GaAl2P3 in Cc, Fe on Al's site / r2SCAN, against HSE06's band edges / defect's acceptor level, above the valence-band top: 1.36 eV / defect's deepest level, from the nearer band edge: 0.93 eV
Hf36RhSn18P17 in No. 164 / r2SCAN / net magnetic moment: 0.00 μB/atom